## B2 CoAl [Pm-3m], Ni substituting for Co, 1 in 16
HSE06 results
density of states within about 0.4 eV of the Fermi level: 0.277 states/eV per atom

## Ag7Au3Zn [P3], neutral Au self-interstitial, 33-site supercell
HSEsol results
remark: doubtful
density of states within about 0.4 eV of the Fermi level: 0.211 states/eV per atom